Task: estimate the r2SCAN result for cubic silicon diarsenide.
Answer: average volume of silicon atoms by Bader partitioning 12.1 Å^3 and average volume of arsenic atoms by Bader partitioning 21.7 Å^3

Q: What does r2SCAN give for Pd8InGa2 (space group Immm)?
A: The average volume of palladium atoms by Bader partitioning is 16.7 Å^3, the average volume of indium atoms by Bader partitioning is 14.4 Å^3 and the average volume of gallium atoms by Bader partitioning is 11.6 Å^3.

Task: estimate the r2SCAN+U result for LiCuPtO4 (space group Imma).
Answer: average volume of lithium atoms by Bader partitioning 3.4 Å^3, average volume of copper atoms by Bader partitioning 9.1 Å^3, average volume of platinum atoms by Bader partitioning 12.1 Å^3 and average volume of oxygen atoms by Bader partitioning 13.1 Å^3

Task: estimate the r2SCAN result for VZrP (space group Pnma).
Answer: average volume of zirconium atoms by Bader partitioning 14.1 Å^3, average volume of vanadium atoms by Bader partitioning 12.2 Å^3 and average volume of phosphorus atoms by Bader partitioning 19.6 Å^3

Q: What does r2SCAN give for AgCaSr₂ (space group Pnma)?
A: The average volume of strontium atoms by Bader partitioning is 29.6 Å^3, the average volume of calcium atoms by Bader partitioning is 37.4 Å^3 and the average volume of silver atoms by Bader partitioning is 64.3 Å^3.

Q: What does r2SCAN give for MnMgSe₂ (space group R-3m)?
A: The average volume of magnesium atoms by Bader partitioning is 6.1 Å^3, the average volume of manganese atoms by Bader partitioning is 12.5 Å^3 and the average volume of selenium atoms by Bader partitioning is 31.5 Å^3.

Q: What does r2SCAN+rVV10 give for FrH₂Cl₃ (space group C2/c)?
A: The average volume of francium atoms by Bader partitioning is 41.1 Å^3, the average volume of hydrogen atoms by Bader partitioning is 3.0 Å^3 and the average volume of chlorine atoms by Bader partitioning is 33.0 Å^3.

Q: What does r2SCAN give for Sc4Zr2Ge3C3 (space group C2/c)?
A: The average volume of scandium atoms by Bader partitioning is 10.6 Å^3, the average volume of zirconium atoms by Bader partitioning is 13.6 Å^3, the average volume of germanium atoms by Bader partitioning is 27.0 Å^3 and the average volume of carbon atoms by Bader partitioning is 16.8 Å^3.

Task: estimate the r2SCAN result for Al₃CuV₁₂ (space group Pmmm).
Answer: average volume of vanadium atoms by Bader partitioning 13.1 Å^3, average volume of copper atoms by Bader partitioning 16.3 Å^3 and average volume of aluminum atoms by Bader partitioning 14.9 Å^3

Task: estimate the r2SCAN result for Ga₂Ru₃Hf (space group P-3m1).
Answer: average volume of hafnium atoms by Bader partitioning 11.7 Å^3, average volume of ruthenium atoms by Bader partitioning 17.2 Å^3 and average volume of gallium atoms by Bader partitioning 12.0 Å^3

Q: What does r2SCAN+U give for KTP-type potassium vanadyl phosphate?
A: The average volume of potassium atoms by Bader partitioning is 19.8 Å^3, the average volume of vanadium atoms by Bader partitioning is 7.0 Å^3, the average volume of phosphorus atoms by Bader partitioning is 2.8 Å^3 and the average volume of oxygen atoms by Bader partitioning is 15.0 Å^3.

Q: What does r2SCAN+rVV10 give for Mg₂SiSe₄ (space group I-42m)?
A: The average volume of magnesium atoms by Bader partitioning is 6.9 Å^3, the average volume of silicon atoms by Bader partitioning is 8.3 Å^3 and the average volume of selenium atoms by Bader partitioning is 40.9 Å^3.